Crystal	Case	Method	Remark	Result
free-standing (111) slab of nonpolar orthorhombic (Pbcn) HfO₂ with 5 cation layers	orientation given for a 4.9 × 5.7 × 5.2 Å bulk cell, each surface carrying 1 adsorbed HF per 48 Å²	r²SCAN+rVV10	not checked against measurements	relative change in interlayer spacing from the bulk value for cation layers 1 and 2 (layer 1 at the surface, mean of the two faces) -0.1 %; relative change in interlayer spacing from the bulk value for cation layers 2 and 3 (layer 1 at the surface, mean of the two faces) 0.2 %
a free-standing (100) film of 6 cation layers cut from non-polar orthorhombic (Pbcn) Hf0.5Zr0.5O2	indexed on a 4.9 × 5.7 × 5.2 Å cell, Hf and Zr in alternate planes, at -1.5% biaxial strain, bare	r²SCAN+rVV10	this method missed its lab check; it may have no barrier to the lower form; only metastable	relaxation of the metal-layer spacing d_1,2 compared with the bulk crystal (first layer on the side with the higher vacuum energy level) -0.3 %; relaxation of the metal-layer spacing d_2,3 compared with the bulk crystal (first layer on the side with the higher vacuum energy level) 0.6 %; relaxation of the metal-layer spacing d_3,4 compared with the bulk crystal (first layer on the side with the higher vacuum energy level) -1.5 %; relaxation of the metal-layer spacing d_4,5 compared with the bulk crystal (first layer on the side with the higher vacuum energy level) 3.2 %; relaxation of the metal-layer spacing d_5,6 compared with the bulk crystal (first layer on the side with the higher vacuum energy level) -11.7 %
antipolar Pbca ZrO₂ (001) slab in vacuum (6 cation layers)	clean surfaces, biaxial strain ε = +1.5%, indices of the 10.1 × 5.3 × 5.1 Å bulk cell	r²SCAN+rVV10	this method missed its lab check	relative change in interlayer spacing from the bulk value for cation layers 1 and 2 (layer 1 at the surface, mean of the two faces) 0.7 %; relative change in interlayer spacing from the bulk value for cation layers 2 and 3 (layer 1 at the surface, mean of the two faces) 0.9 %; relative change in interlayer spacing from the bulk value for cation layers 3 and 4 (layer 1 at the surface, mean of the two faces) 1.3 %